formula  space group  system  method  remark  result
4H-silicon carbide  P63mc, hexagonal  Ir_Si defect, 4H polytype, charge +1, on the Si site with 4 C at 1.88 to 1.89 Å, atom: Si with 4 C at 1.87 to 1.90 Å, 3.1 Å from the defect  r2SCAN ΔSCF  such values missed their lab check; the frozen core may make Si's shifts 10 to 20% too large  Si 2p core-level shift relative to the same site in the perfect crystal 0.33 eV; Si 2p BE shift referenced to the mean over Si sites in the pristine host 0.31 eV; Si 2p BE shift due to initial-state effects, relative to the same lattice site in the pristine bulk 0.39 eV; core-hole screening component of the silicon 2p XPS chemical shift vs. the same crystallographic site in the defect-free crystal -0.06 eV
monoclinic ZrO2  P21/c  Ca on Zr's site next to Si on Zr's site, charge -2, atom: Si with 4 O at 1.62 to 1.70 Å, part of the defect  r2SCAN ΔSCF  such values missed their lab check; the frozen core may make Si's shifts 10 to 20% too large  Si 2p core-level shift with respect to Si_Zr in the 0 charge state -0.66 eV; initial-state contribution to the Si 2p core-level shift relative to substitutional Si on the Zr site in charge state 0 -0.70 eV; final-state contribution to the Si 2p core-level shift relative to Si on the Zr site in charge state 0 0.04 eV
SiO2 on Si0.5Ge0.5(001) biaxially strained to the Si lattice constant  -  Si atom (bonded to 1 O at 1.66 Å, 2 Si at 2.36 to 2.61 Å and 1 Ge at 2.40 Å; 1.4 Å from the defect's centre; 0.8 Å into the Si0.5Ge0.5 from the interface) at an O vacancy (charge 0; 0.4 Å into the Si0.5Ge0.5 from the interface) in a stack  HSE06 ΔSCF  atoms' shifts narrowly missed their lab check; one small model of the interface; the alloy is an ordered stand-in; the frozen core made Si's shifts 12% too large in test molecules  Si 2p BE shift (reference: mean line position inside defect-free Si0.5Ge0.5) 1.16 eV
gallium arsenide  -  nearest-neighbor Si_Ga–Cu_Ga pair, charge -1, atom: Si with 4 As at 2.37 to 2.41 Å, part of the defect  PBEsol ΔSCF on r2SCAN geometries  such values missed their lab check; one k-point can split like atoms by about 0.3 eV; the frozen core may make Si's shifts 10 to 20% too large; less sure, as charge may have moved towards the hole  Si 2p core-level shift with respect to Si_Ga in the +1 charge state -0.56 eV
Si(001)–SiO2 interface  -  Si atom (bonded to 1 S at 2.18 Å and 3 Si at 2.33 to 2.41 Å; bonded to the added S; 0.8 Å into the Si from the interface) at a Si dangling bond (backed by three Si, a model of the Pb1 centre) with added S (charge +1; at the interface) in a stack  PBEsol ΔSCF on HSE06 geometries  atoms' shifts narrowly missed their lab check; one small model of the interface; the frozen core made Si's shifts 12% too large in test molecules  change in the same atom's Si 2p binding energy on introducing the defect 0.55 eV; initial-state term of ΔEB(Si 2p) relative to the same atom in the defect-free model 0.80 eV; final-state term of ΔEB(Si 2p) relative to the same atom in the defect-free model -0.25 eV
SiO2 on Si3N4  -  Si atom (bonded to 3 O at 1.65 to 1.67 Å and 1 Si at 2.38 Å; 1.4 Å from the defect's centre; 1.6 Å into the amorphous SiO2 from the interface) at an O vacancy (charge 0; 0.4 Å into the amorphous SiO2 from the interface) in a stack  PBEsol ΔSCF on HSE06 geometries  atoms' shifts narrowly missed their lab check; one small model of the interface; the frozen core made Si's shifts 12% too large in test molecules; includes this model's interface dipole  silicon 2p binding energy minus its average over the interior of the amorphous Si3N4 lacking the defect 1.05 eV; Si 2p ΔBE (initial-state part, ref. mean BE inside a-Si3N4 without the defect) 0.67 eV; Si 2p final-state shift, referenced to the mean peak position in the interior of the pristine amorphous Si3N4 0.38 eV
Hf0.5Zr0.5O2 on Si(001) with an interfacial SiO2 layer  -  Si atom (bonded to 1 H at 1.72 Å and 4 Si at 2.33 to 2.52 Å; bonded to the added H; 7.4 Å into the Si from the Si/SiO2 interface at the channel's upper face) at interstitial H (charge -1; 7.4 Å into the Si from the Si/SiO2 interface at the channel's lower face) in a stack  HSE06 ΔSCF  atoms' shifts narrowly missed their lab check; one small model of the interface; the frozen core made Si's shifts 12% too large in test molecules  Si 2p core-level shift relative to the mean binding energy inside defect-free Si -0.44 eV
HfO2 on Si(110) with an interfacial SiO2 layer  -  Si atom (bonded to 4 O at 1.60 to 1.73 Å; 2.3 Å from the defect's centre; 1.1 Å into the amorphous SiO2 from the Si/SiO2 interface at the channel's lower face) at interstitial H (charge +1; 1.5 Å into the amorphous SiO2 from the Si/SiO2 interface at the channel's lower face) in a stack  HSE06 ΔSCF  atoms' shifts narrowly missed their lab check; one small model of the interface; the frozen core made Si's shifts 12% too large in test molecules; includes this model's interface dipole  Si 2p core-level shift relative to the mean binding energy inside defect-free Si 4.42 eV
amorphous HfO2 on amorphous SiO2  -  Si atom (bonded to 4 O at 1.59 to 1.70 Å; 2.7 Å from the defect's centre; 1.6 Å into the amorphous SiO2 from the interface) at an O vacancy with added 2 H (charge +4; 0.3 Å into the amorphous HfO2 from the interface) in a stack  HSE06 ΔSCF  atoms' shifts narrowly missed their lab check; one small model of the interface; includes a wider rearrangement of the stack; an unsure alignment; the passivant doesn't stay bonded at the defect; the frozen core made Si's shifts 12% too large in test molecules  change in the same atom's Si 2p binding energy on introducing the defect 2.33 eV
HfO2/SiO2 dielectric stack on the (001) surface of Si0.75Ge0.25 constrained in plane to the Si lattice constant  -  Si atom (bonded to 1 O at 1.68 Å, 1 N at 1.70 Å, 1 Si at 2.31 Å and 1 Ge at 2.33 Å; bonded to the added N; 0.7 Å into the Si0.75Ge0.25 from the Si0.75Ge0.25/SiO2 interface at the channel's upper face) at a Si dangling bond (backed by one Ge, one O and one Si) with added NH2 (charge 0; 0.3 Å into the amorphous SiO2 from the Si0.75Ge0.25/SiO2 interface at the channel's upper face) in a stack  r2SCAN ΔSCF on HSE06 geometries  atoms' shifts narrowly missed their lab check; one small model of the interface; the alloy is an ordered stand-in; the frozen core made Si's shifts 12% too large in test molecules  Si 2p BE shift (reference: mean line position inside defect-free Si0.75Ge0.25) 1.15 eV
pseudomorphic Si/Si0.75Ge0.25(001)  -  Si atom (bonded to 1 H at 1.67 Å, 3 Si at 2.34 Å and 1 Ge at 2.59 Å; bonded to the added H; 7.8 Å into the Si0.75Ge0.25 from the other interface) at interstitial H (charge -1; 7.7 Å into the Si0.75Ge0.25 from the interface) in a stack  r2SCAN ΔSCF on HSE06 geometries  atoms' shifts narrowly missed their lab check; one small model of the interface; the frozen core made Si's shifts 12% too large in test molecules  change in the same atom's Si 2p binding energy on introducing the defect -0.43 eV
amorphous Al2O3 on amorphous SiO2  -  Si atom (bonded to 4 O at 1.61 to 1.66 Å; bonded to the added O; 1.7 Å into the amorphous SiO2 from the interface) at interstitial O (charge -2; 0.4 Å into the amorphous SiO2 from the interface) in a stack  r2SCAN ΔSCF on HSE06 geometries  atoms' shifts narrowly missed their lab check; one small model of the interface; includes a wider rearrangement of the stack; atoms move off their sites; a lower structure may be missing; the frozen core made Si's shifts 12% too large in test molecules  silicon 2p binding energy minus its average over the interior of the amorphous SiO2 lacking the defect -1.54 eV
HfO2/SiO2 dielectric stack on the (001) surface of Si0.5Ge0.5 constrained in plane to the Si lattice constant  -  Si atom (bonded to 3 O at 1.61 to 1.66 Å and 1 Si at 2.50 Å; 1.2 Å from the defect's centre; 2.5 Å into the amorphous SiO2 from the Si0.5Ge0.5/SiO2 interface at the channel's upper face) at an O vacancy (charge 0; 2.3 Å into the amorphous SiO2 from the Si0.5Ge0.5/SiO2 interface at the channel's upper face) in a stack  r2SCAN ΔSCF on HSE06 geometries  atoms' shifts narrowly missed their lab check; one small model of the interface; the alloy is an ordered stand-in; the frozen core made Si's shifts 12% too large in test molecules; includes this model's interface dipole  Si 2p BE shift (reference: mean line position inside defect-free Si0.5Ge0.5) 2.98 eV
SiO2/4H-SiC(11-20) stack  -  Si atom (bonded to 2 O at 1.60 to 1.90 Å, 1 C at 1.90 Å and 1 Si at 2.44 Å; 1.6 Å from the defect's centre; 0.6 Å into the amorphous SiO2 from the interface) at an O vacancy with added H (charge +1; 0.7 Å into the amorphous SiO2 from the interface) in a stack  PBEsol ΔSCF on HSE06 geometries  atoms' shifts narrowly missed their lab check; one small model of the interface; the passivant doesn't stay bonded at the defect; the frozen core made Si's shifts 12% too large in test molecules; includes this model's interface dipole  ΔBE(Si 2p) vs. the interior average of defect-free 4H-SiC 1.95 eV; initial-state (IS) core-level shift ΔEIS of Si 2p, with the mean binding energy inside defect-free 4H-SiC taken as zero 1.76 eV; screening term in ΔEB(Si 2p), with the mean line inside the defect-free 4H-SiC taken as zero 0.19 eV
amorphous SiO2 on amorphous InGaZnO4 (model 2)  -  Si atom (bonded to 1 F at 1.57 Å and 3 O at 1.59 to 1.61 Å; bonded to the added F; 3.7 Å into the amorphous SiO2 from the interface) at an O vacancy with added 2 F (charge 0; 5.3 Å into the amorphous SiO2 from the interface) in a stack  PBEsol ΔSCF on HSE06 geometries  atoms' shifts narrowly missed their lab check; one small model of the interface; the frozen core made Si's shifts 12% too large in test molecules  change in the same atom's Si 2p binding energy on introducing the defect 0.30 eV; initial-state term of ΔEB(Si 2p) relative to the same atom in the defect-free model 0.18 eV; final-state term of ΔEB(Si 2p) relative to the same atom in the defect-free model 0.12 eV
SiO2 on Si0.75Ge0.25(001) biaxially strained to the Si lattice constant  -  Si atom (bonded to 1 H at 1.57 Å and 3 Si at 2.33 to 2.34 Å; bonded to the added H; 8.7 Å into the Si0.75Ge0.25 from the other interface) at interstitial H (charge +1; 8.1 Å into the Si0.75Ge0.25 from the interface) in a stack  HSE06 ΔSCF  atoms' shifts narrowly missed their lab check; one small model of the interface; the alloy is an ordered stand-in; the frozen core made Si's shifts 12% too large in test molecules  Si 2p BE shift (reference: mean line position inside defect-free Si0.75Ge0.25) 0.94 eV
amorphous SiO2 between Pt(111) electrodes  -  Si atom (bonded to 4 O at 1.61 to 1.62 Å; 4.3 Å into the amorphous SiO2 from the electrode's outer plane) in a stack  r2SCAN ΔSCF  atoms' shifts narrowly missed their lab check; one small model of the interface; the stack has a lower, rebuilt form; the shift's zero is unsure by a few tenths of an eV; the frozen core made Si's shifts 12% too large in test molecules  ΔBE(Si 2p) vs. the mean in amorphous SiO2 at 3–5.5 Å from the metal 0.35 eV
HfO2 on Si(001)  -  Si atom (bonded to 1 O at 1.77 Å, 2 Si at 2.42 to 2.43 Å and 1 Hf at 3.08 Å; 1.3 Å from the defect's centre; 0.1 Å into the Si from the interface) at an O vacancy (charge 0; 1.0 Å into the amorphous HfO2 from the interface) in a stack  r2SCAN ΔSCF on HSE06 geometries  atoms' shifts narrowly missed their lab check; one small model of the interface; the frozen core made Si's shifts 12% too large in test molecules  change in the same atom's Si 2p binding energy on introducing the defect -1.04 eV
Si(001)–Si4O5N2 interface  -  Si atom (bonded to 1 S at 2.13 Å and 3 Si at 2.31 to 2.34 Å; bonded to the added S; 1.3 Å into the Si from the interface) at a Si dangling bond (backed by three Si, a model of the Pb1 centre) with added SH (charge 0; 0.4 Å into the Si from the interface) in a stack  HSE06 ΔSCF  atoms' shifts narrowly missed their lab check; one small model of the interface; the frozen core made Si's shifts 12% too large in test molecules  change in the same atom's Si 2p binding energy on introducing the defect 0.31 eV
ZrO2 on Si(001) with an interfacial SiO2 layer  -  Si atom (bonded to 3 O at 1.62 to 1.66 Å and 1 Si at 2.51 Å; 1.2 Å from the defect's centre; 2.5 Å into the amorphous SiO2 from the Si/SiO2 interface at the channel's upper face) at an O vacancy (charge 0; 2.2 Å into the amorphous SiO2 from the Si/SiO2 interface at the channel's upper face) in a stack  PBEsol ΔSCF on HSE06 geometries  atoms' shifts narrowly missed their lab check; one small model of the interface; the frozen core made Si's shifts 12% too large in test molecules; includes this model's interface dipole  Si 2p core-level shift relative to the mean binding energy inside defect-free Si 2.78 eV; initial-state part of ΔEB(Si 2p) w.r.t. the mean EB of interior sites in the Si with the defect absent 1.34 eV; Si 2p BE shift due to core-hole screening, relative to the mean line inside the Si in the absence of the defect 1.44 eV
alpha-alumina  -  nearest-neighbor Si_Al–Ga_Al pair, charge +1, atom: Si with 6 O at 1.75 to 1.88 Å, part of the defect  HSE06 ΔSCF on r2SCAN geometries  such values missed their lab check; the frozen core may make Si's shifts 10 to 20% too large  Si 2p core-level shift with respect to Si_Al in the +1 charge state -0.06 eV
orthorhombic Hf0.5Zr0.5O2(100) on amorphous SiO2  -  Si atom (bonded to 3 O at 1.60 to 1.68 Å and 1 Si at 2.34 Å; 3.3 Å from the defect's centre; 1.2 Å into the amorphous SiO2 from the interface) at an O vacancy with added Cl (charge -1; 0.1 Å into the amorphous SiO2 from the interface) in a stack  r2SCAN ΔSCF on HSE06 geometries  atoms' shifts narrowly missed their lab check; one small model of the interface; the alloy is an ordered stand-in; includes a wider rearrangement of the stack; atoms move off their sites; the frozen core made Si's shifts 12% too large in test molecules  silicon 2p binding energy minus its average over the interior of the amorphous SiO2 lacking the defect -1.19 eV
Si(001)–Al2O3 interface  -  Si atom (bonded to 1 H at 1.51 Å, 1 O at 1.67 Å and 2 Si at 2.35 to 2.37 Å; bonded to the added H; 0.5 Å into the Si from the interface) at an O vacancy with added 2 H (charge 0; 0.2 Å into the Si from the interface) in a stack  PBEsol ΔSCF on HSE06 geometries  atoms' shifts narrowly missed their lab check; one small model of the interface; includes a wider rearrangement of the stack; the frozen core made Si's shifts 12% too large in test molecules  change in the same atom's Si 2p binding energy on introducing the defect -1.10 eV; initial-state term of ΔEB(Si 2p) relative to the same atom in the defect-free model -1.04 eV; final-state term of ΔEB(Si 2p) relative to the same atom in the defect-free model -0.06 eV
amorphous ZrO2/amorphous SiO2 heterostructure  -  Si atom (bonded to 4 O at 1.57 to 1.73 Å; 2.2 Å from the defect's centre; 1.5 Å into the amorphous SiO2 from the interface) at an O vacancy (charge +2; 3.1 Å into the amorphous SiO2 from the interface) in a stack  r2SCAN ΔSCF on HSE06 geometries  atoms' shifts narrowly missed their lab check; one small model of the interface; the frozen core made Si's shifts 12% too large in test molecules; not converged with the cell's size  silicon 2p binding energy minus its average over the interior of the amorphous SiO2 lacking the defect 0.56 eV